Calculated properties

According to B3LYP-D4/C-PCM with 12 explicit outer waters, [Ir(OH)3(H2O)3] in water (singlet octahedral complex) has a mean Ir–OH bond distance of 2.043 Å, an Ir–water bond distance (avg.) of 2.109 Å, an average number of H-bonds donated to outer-shell waters of 7.7 and an average number of solute–outer water hydrogen bonds with the solute as acceptor of 6.7.
According to r2SCAN+rVV10, a 4-atom Pd cluster on Si(111), with one CH3 on each top Si atom (lowest form found, unreacted with the surface) (remark: this method missed its lab check; a much lower form may have been missed; rests on an intact structure that is metastable against reacting with the surface; this method wrongly makes the bulk metal magnetic) has an energy per atom relative to the bulk metal of 2.24 eV.
According to transition-state theory on HSE06-D3(BJ)//r2SCAN+rVV10, the etch step (*N)2(*NH)Si(NH2) + HF(g) → (*N)2(*NH)SiF + NH3(g) (HF replacing NH2) on non-crystalline Si3N4 with surface concentrations [NH2] = 4.3 nm⁻² and [NH] = 4.3 nm⁻² (four-coordinate Si site, Si-N = 1.71/1.71/1.81/1.85 Å in the initial state, 1.71 Å bond dissociates, 1.16 nm² periodic cell) (remark: r2SCAN+rVV10 missed its lab check on barriers; its edge-sharing tetrahedra may be unusually reactive; one patch of a glass that a learned potential made; one site of one small amorphous model; other bonds change too; the surface is metastable, as it has a lower form) has a log10 reaction rate (s⁻¹ per free site, from gas, 1 Torr, 25 °C) of -3.1, a log10 reaction rate (s⁻¹ per free site, from gas, 1 Torr, 250 °C) of -0.9 and a log10 reaction rate (s⁻¹ per free site, from gas, 1 Torr, 600 °C) of 0.2.
At the harmonic transition-state theory on rev-vdW-DF2 level, the dissociation of adsorbed cyclo[C(CH2CH3)(SiI3)CHCHCHCH] into adsorbed EtCp and SiI3 on the Si-terminated IrSi(011) surface (lattice parameters b < a < c) (remark: this method missed its lab check on barriers) shows a log10(k_f/s⁻¹) at 200 °C of 3.3, a log10(k_f/s⁻¹) at 300 °C of 5.3, a log10(k_f/s⁻¹) at 400 °C of 6.7, a lg(k_rev/s⁻¹) at 300 °C, site-normalised, unit coverages of -8.9 and a common logarithm of the reaction probability per molecule striking the surface from the gas at 300 °C of 0.0.